First-principles data

α-cristobalite SiO2(101) slab terminated with F at an areal density of 4.9 nm⁻², etch step (*O)SiF3 + HF(g) + H2O(g) → *OH + H2O(g) + SiF4(g) (HF breaking the last Si-O back bond, with H2O as the proton's relay; once the site has reacted with 2 HF), simulation cell of 1.63 nm² by HSE06-D3(BJ)//r²SCAN+rVV10 with a CCSD(T) cluster correction (remark: r2SCAN+rVV10 missed its lab check on barriers; a higher saddle may lie on the way; the saddle covers only a later part of the step) => activation barrier (from the adsorbed state) 0.86 eV, transition-state energy (relative to the separated reactants) -0.07 eV, overall barrier (largest rise from any state to a later one, desorption included) 0.86 eV